formula & space group & case & theory & remark & surface formation energy [J/m²] \\
\hline
Zr$_2$N$_2$O(101) & I4/mmm & film thickness 11.3 Å & HISS & doubtful: it includes the strain energy of another functional's geometry & 1.11 \\
HfO2 & Pbcn & (010) surface, 11.4 Å film & GGA-PBEsol & - & 1.39 \\